First-principles data

When CuAu14Sb in Amm2 is calculated with r2SCAN, the nearest neighbours (Au–Au) is 2.86 Å, the nearest neighbours (Cu–Au) is 2.86 Å and the nearest neighbours (Au–Sb) is 2.91 Å.
We ran r2SCAN on AlEuO6Te in P312 and found that its effective density of valence states at 300 K is 2.7e+20 per cm³, its distance to the next valence band of its spin is 0.03 eV and its distance to the valence top of the other spin is 0.35 eV.
When AuGeTe3 in C2/m is calculated with r²SCAN+rVV10, the states at the Fermi level is 0.28 per eV per atom.
When Y3Pd2In4 in P-6 is calculated with r2SCAN, the volume is 23 Å³ per atom.
We ran r²SCAN+rVV10 on ErCl3 (erbium(III) chloride) in C2/m and found that its mean Bader charge (Er) is 2.12 e and its mean Bader charge (Cl) is -0.71 e.
When Cl4Cs2F2Nb in I4/mmm is calculated with HSE06, the computed least direct gap is 2.57 eV.
When Ba3AsI2 in C2/m is calculated with r²SCAN+rVV10, the electrons per atom (filled shells, I 5p) is 5.7 and the band centre from the Fermi level (filled shells, I 5p) is -5.54 eV.
We ran r2SCAN on B2CCu2Y in I4/mmm and found that its permittivity at 633 nm (ε1) is 0.65 and its permittivity at 633 nm (ε2) is 11.
When FeLiO6Si2 pyroxene in P21/c is calculated with r²SCAN+U, the field gradient Vzz (Li) is -0.105 ×10²¹ V/m², the field gradient's asymmetry (Li) is 0.34, the quadrupole coupling size (Li) is 0.102 MHz, the highest NQR line (Li) is 0.052 MHz, the field gradient Vzz (Fe) is -1.07 ×10²¹ V/m² and the field gradient's asymmetry (Fe) is 0.40.
When the 151Eu Mössbauer spectrum of CuEuLaO4 in I4mm is calculated with r2SCAN, the isomer shift against EuF3 (Eu) is 1.2 mm/s.
When La4Mg3Ga in P4/mmm is calculated with r2SCAN, the reflectance (450 nm) is 56 %, the reflectance (550 nm) is 57 %, the reflectance (633 nm) is 60 % and the reflectance (650 nm) is 61 %.
When Ga2Pd2ScY in P-3m1 is calculated with r2SCAN, the plasma frequency is 4.68 eV, the rms Fermi velocity is 5.50 ×10⁵ m/s, the resistivity times mean free path is 12.9 ×10⁻¹⁶ Ω m², the lowest plasma frequency is 4.43 eV, the highest plasma frequency is 5.14 eV and the resistivity times mean free path along best axis is 10.0 ×10⁻¹⁶ Ω m².